Calculations on LuScPt2Bi2 (space group R3m) with PET-OMAD-S (machine-learned potential) yield a lowest zone-centre optic mode frequency (negative when imaginary) of 57.74 cm⁻¹.
With GGA-PBEsol, we obtain for tetragonal Ag2 Cd1 Li1 (space group P4/mmm, tetragonal) a lowest zone-centre optic mode frequency (negative when imaginary) of 90.35 cm⁻¹.
With vdW-DF-C09, we obtain for trigonal Nb1 S8 Sn3 (space group P-3m1, trigonal) a lowest zone-centre optic mode frequency (negative when imaginary) of -72.44 cm⁻¹.
Calculations on monoclinic Cu2 In1 La1 O4 (space group C2/m, monoclinic) with r²SCAN yield a lowest zone-centre optic mode frequency (negative when imaginary) of 70.55 cm⁻¹.
Calculations on BiSi2NbO8 (space group I-4m2) with SevenNet-0 (machine-learned potential) yield a lowest zone-centre optic mode frequency (negative when imaginary) of 96.35 cm⁻¹.
With PET-OMat-S (machine-learned potential), we obtain for monoclinic Ag3 Zn1 (space group C2/m, monoclinic) a lowest zone-centre optic mode frequency (negative when imaginary) of 50.38 cm⁻¹.
With SevenNet-0 (machine-learned potential), we obtain for trigonal N1 Nb1 Ta1 (space group P3m1, trigonal) a lowest zone-centre optic mode frequency (negative when imaginary) of 123.5 cm⁻¹.
With PET-OMat-S (machine-learned potential), we obtain for rhombohedral Al4 Cu1 Ru1 (space group R-3m, rhombohedral) a lowest zone-centre optic mode frequency (negative when imaginary) of 88.19 cm⁻¹.
With PET-OMAD-S (machine-learned potential), we obtain for monoclinic Bi1 Sb3 Se2 Te4 (space group Cm, monoclinic) a lowest zone-centre optic mode frequency (negative when imaginary) of 37.25 cm⁻¹.
Calculations on orthorhombic Ca2 Ga1 Sb1 (space group Amm2, orthorhombic) with PET-OMAD-S (machine-learned potential) yield a lowest zone-centre optic mode frequency (negative when imaginary) of 70.56 cm⁻¹.
Calculations on ZnSnO3 (space group C2/m) with MACE-MPA-0 (machine-learned potential) yield a lowest zone-centre optic mode frequency (negative when imaginary) of 71.81 cm⁻¹.
Calculations on tetragonal Co1 Ru1 Si2 (space group P4/mmm, tetragonal) with GGA-PBEsol yield a lowest zone-centre optic mode frequency (negative when imaginary) of 132.7 cm⁻¹.
With PET-OMat-S (machine-learned potential), we obtain for monoclinic Ir4 Pd1 (space group C2/m, monoclinic) a lowest zone-centre optic mode frequency (negative when imaginary) of 110.9 cm⁻¹.
With PET-MAD-S 1.6 (machine-learned potential), we obtain for HfTiSi4 (space group F222) a lowest zone-centre optic mode frequency (negative when imaginary) of 154.7 cm⁻¹.
With PET-MAD-S 1.6 (machine-learned potential), we obtain for tetragonal ordered ZnSe0.2Te0.8 (space group I-4, tetragonal) a lowest zone-centre optic mode frequency (negative when imaginary) of 68.47 cm⁻¹.
With PET-OMat-S (machine-learned potential), we obtain for Sc2TaNbN4 (space group P-6m2) a lowest zone-centre optic mode frequency (negative when imaginary) of 118.8 cm⁻¹.